Ruddlesden-Popper Sr2SnO4 (I4/mmm, no. 139), -2% [110] uniaxial strain; PET-OMAD-S (machine-learned potential); mean atomic volume 14.6 Å³/atom
RhSeBr (P3m1, no. 156); PBEsol+DMFT; largest long-lived d-shell local moment in the paramagnetic state 0.000 Bohr magnetons; largest instantaneous d-electron local moment 1.189 Bohr magnetons
MnRu2Ga (R-3m); PET-OMat-S (machine-learned potential); mean atomic volume 13.4 Å³/atom
Sr3PtIn3Sn2 (P-62m, no. 189); PET-OMat-S (machine-learned potential); mean atomic volume 28.6 Å³/atom